First-principles data

rVV10 predicts that a 2D sheet of ordered Zr₀.₇₅Ti₀.₂₅Te₂ (R3̄m, no. 166) (2-layer-thick film) (remark: doubtful) has a density of states within about 0.2 eV of the Fermi energy of 0.290 states/eV per atom.
r2SCAN gives the (1 1 0) Ti₄WRu₃ surface (P4/mmm, no. 123) (thickness t = 10.8 Å) a surface formation energy of 2.84 J/m².
PBEsol gives the (0 1 0) Ti₅TaN₆ surface (C2/m, no. 12) (thickness t = 4.5 Å) a workfunction of 3.31 eV.
HSE06 gives a slab cut parallel to the (001) plane of NbNi₂ (roughly 11 angstroms thick, using the ordered phase's crystallographic axes) a calculated bandgap of 0.00 eV.
r2SCAN predicts that a palladium substitutional on nickel (Pd_Ni) in SrNi₂Zn₃ (P6/mmm, no. 191) (1 in every 12 substituted) has a unit-cell parameter a of 5.430 Å, a length of lattice vector c of 3.889 Å, a doped-site bond distance d_avg, averaged over the 6 nearest neighbours of 2.566 Å and a volume change per atom of 1.092 %.
r²SCAN+rVV10 predicts that the (1 1 0) Y₃Co₂Ni surface (P4/mmm, no. 123) (thickness t = 4.7 Å) has a magnetization M of 0.34 μB per atom.
LDA predicts that PuZn₂ (Fd3̄m, no. 227) has a density of states within about 0.4 eV of the Fermi energy of 1.826 states/eV per atom, a near-EF spin polarization of 69.76 % and a largest single-site spin moment (m_max) of 5.090 μB.
LDA predicts that the neutral selenium vacancy (V_Se) in a sheet of ordered GaTe₀.₅Se₀.₅ (supercell of 32 atoms) has a conduction band minimum below the vacuum level of 4.77 eV.
PET-OMAD-S+D3(BJ) (machine-learned potential) gives the (112̄0) InAl₂B₂As₅ surface (R3m, no. 160) (thickness t = 7.6 Å) a surface formation energy of 0.74 J/m².
r2SCAN predicts that a palladium substitutional on calcium (Pd_Ca) in brownmillerite-type Ca₂Al₂O₅ (dopant: Pd, 6.25%) has a net spin magnetic moment per cell of 2 μB and a largest single-site spin moment (m_max) of 1.306 μB.
r2SCAN gives a gallium substitutional on mercury (Ga_Hg) in In₄HgSeTe₂ (P2/m, no. 10) (1 in every 4 substituted) a density of states within about 0.4 eV of the Fermi energy of 0.336 states/eV per atom.
HSEsol+SOC gives the (1 1 0) Ta₂Co₂AlSb surface (I4̄2d, no. 122) (thickness t = 10.2 Å) (remark: doubtful: the gap is so narrow that the bands may be crossed or inverted) a calculated smallest direct gap of 0.178 eV.